r²SCAN run on SrMgAu in #189 finished: B0 = 44 GPa